DFT results

| formula | symmetry | method | net moment [μB per atom] |
|---|---|---|---|
| AlRe2YC | Cmcm, No. 63 | r²SCAN | 0.00 |
| CaMgIn | P-62m | r²SCAN | 0.00 |
| AgK3O2 | Ibam, No. 72 | r²SCAN | 0.00 |
| TlGe3TeI5 | Pm, No. 6 | optB86b-vdW | 0.00 |